First-principles data

## amorphous phase of In-Ga-Zn-O with 3:1:1 cation stoichiometry, O atom (bonded to 3 In and 1 Ga; 3.31 Å from the defect) at interstitial H (charge +1; as a hydroxyl; nearest metals Ga at 2.6 Å, In at 2.6 Å, In at 2.6 Å, In at 3.0 Å and Zn at 3.2 Å)
r2SCAN results
remark: not checked against measurements; a learned potential made the glass; without the cell's charged background, about 0.2 eV higher per unit of positive charge; with the core hole its sign may differ
initial-state O 1s core-level binding energy shift relative to the O average in the defect-free film: 0.60 eV
change in the atom's initial-state O 1s binding energy on introducing the defect: 0.30 eV

## TaSi2 [P6_222], lithium substituting for tantalum, Δμi ≤ 0 and vacancy E_f ≥ 0 as the only bounds on the rich limits, no limits from other compounds
PBEsol on r²SCAN geometries results
remark: not checked against measurements
solution energy of Li under Ta-rich conditions, relative to bulk Li: 2.13 eV
solution energy of Li under Si-rich conditions, relative to bulk Li: 0.38 eV

## α-AlF3 (11-20), reaction Al* + F* + SiH4(g) → AlH* + SiH3F(g) at a top Al atom (originally bonded to 5 F), 1.39 nm² surface cell
rev-vdW-DF2//r²SCAN+rVV10 results
remark: not checked against measurements
reaction energy of ligand uptake: 0.53 eV

## gaseous isopropoxodimethylaluminium (AlMe2(OiPr)), O atom (bonded to C and Al), free molecule
PBEsol ΔSCF on r²SCAN+rVV10 geometries results
remark: its lab check passed, but lacked some of these elements
O 1s core-electron binding energy (CEBE) relative to vacuum after calibration to a single measured line: 536.92 eV
O 1s CLS relative to O coordinated to 2 H in an isolated H2O molecule: -2.98 eV

## amorphous Si3N4 surface with 4.3 NH2 nm⁻² and 4.3 NH nm⁻², reaction Ru(tmm)(CO)3 → Ru(tmm)(CO)2* + CO (Ru(tmm)(CO)3 = tricarbonyl(trimethylenemethane)ruthenium) at a full inhibitor layer of trichloro(propyl)silane (bound by Si(nPr)Cl3 + H* → SiC3H7Cl2* + HCl; 2.6 per nm²), less one molecule per cell,, 1.16 nm² supercell
r²SCAN+rVV10 results
remark: not checked against measurements; its edge-sharing tetrahedra may be unusually reactive; one patch of a glass that a learned potential made; the slab has a lower form
energy of the adsorbed products relative to the separated reactants: 1.37 eV
energy of the separated products relative to the separated reactants: 1.50 eV

## PbF2 + O channel of gas-phase PbOF2 dissociation
B2GP-PLYP-D3(BJ)//ωB97X-D3(BJ) results
remark: not checked against measurements
BDE(0 K): 0.40 eV

## AlN, carbon substituting for nitrogen, q = +1, S = 1, approximate C1 symmetry
r²SCAN on HSE06 geometries results
integrated spin density summed over all Al sites: 0.20 electrons
integrated spin density summed over all C sites: 1.19 electrons
integrated spin density summed over all N sites: 0.61 electrons

## (111) surface of silicon with every outermost atom terminated by a single hydrogen atom, etch step (*Si)GeH2F + H2O(g) → *SiH + GeH2F(OH)(g) (H2O breaking the last Ge-Si back bond), 1.15 nm² surface cell
HSE06-D3(BJ)//r²SCAN+rVV10 results
remark: its k-points omit Γ, so the gap may be too wide
position of the slab's lowest empty electronic level after the step and loss of any gaseous product (vacuum level set to zero): -3.42 eV

## H/Si(001)-(2×1) with one subsurface C atom under the active site, reaction SiH4(g) + H* → SiH3* + H2(g) (exchange with a surface group; the molecule's Si atom gives one of its own H atoms to the leaving group, and takes the surface's) at a surface Si atom, 2.36 nm² surface cell
transition-state theory on r²SCAN+rVV10 results
remark: not checked against measurements
base-10 logarithm of the per-site rate (s⁻¹, per free site) of barrier crossing from the gas at 1 Torr and 400 °C: -11.2
base-10 logarithm of the per-site rate (s⁻¹, per free site) of barrier crossing from the gas at 1 Torr and 600 °C: -7.4
base-10 logarithm of the per-site rate (s⁻¹, per free site) of barrier crossing from the gas at 1 Torr and 800 °C: -4.9
base-10 logarithm of the per-site rate (s⁻¹, per free site) of barrier crossing from the gas at 1 Torr and 1000 °C: -3.2

## gas-phase dissociation ZnCl(hfac)⁺ → Zn(hfac) + Cl⁺, hfac: hexafluoroacetylacetonato
ωB97M-V//ωB97X-D3(BJ) results
remark: not checked against measurements
reaction energy for dissociation at 0 K: 7.46 eV

## the aqueous cleavage of the Si-N bond of Si(OH)3-NH2 (a cluster model of silicon nitride) by HCl, 3 further explicit waters, etchant at 1 mol/L, its parts already together, associative path
B3LYP-D4/C-PCM results
remark: this method missed its lab check; ωB97M-V's Si-N barriers are far below those from measured etch rates
Gibbs free energy at 25 °C of the upper point relative to the lower point (points taken from the ωB97M-V barrier): 60.6 kJ/mol

## gaseous BiPh, name: phenylbismuth
ωB97X-D3(BJ) results
zero-point vibrational energy (ZPVE): 2.454 eV

## IrAl [Pm-3m], interstitial oxygen atom, p(H2O) = p(H2) = 1 bar, assuming no compound formation
PBEsol on rescaled r²SCAN geometries results
remark: not checked against measurements; the real crystal is probably full of vacancies, unlike this ideal one
log₁₀ ceq (dissolved O atoms per host atom, T = 100 °C): -46.3
log₁₀ ceq (dissolved O atoms per host atom, T = 400 °C): -26.4
log₁₀ ceq (dissolved O atoms per host atom, T = 800 °C): -17.0

## the gas-phase protolysis Ir(EtCp)(chd) + HCOOH → Ir(HCOO)(chd) + EtCpH, EtCpH: 1-ethylcyclopentadiene, chd: 1,3-cyclohexadiene
ωB97M-V//ωB97X-D3(BJ) results
quantum tunnelling correction factor at 100 °C from the Eckart model for the highest transition state: 3.6
quantum tunnelling correction factor at 200 °C from the Eckart model for the highest transition state: 2.2
quantum tunnelling correction factor at 300 °C from the Eckart model for the highest transition state: 1.7
quantum tunnelling correction factor at 400 °C from the Eckart model for the highest transition state: 1.5

## gaseous Mo(allyl)3, name: tris(allyl)molybdenum
ωB97M-V//ωB97X-D3(BJ) results
molybdenum 4d content of the orbital vacated by vertical electron removal: 63 %
carbon 2p content of the orbital vacated by vertical electron removal: 28 %
hydrogen 1s content of the orbital vacated by vertical electron removal: 6 %
r_rms (ionized orbital, vertical ionization): 1.7 Å

## isolated neutral Mg–As diatomic system, head-on approach along the lowest potential curve found, at the stated c.m. energy
scalar-relativistic MP2 results
remark: not checked against measurements
closest-approach distance at 1000 eV: 0.4617 Å
closest-approach distance at 3000 eV: 0.3054 Å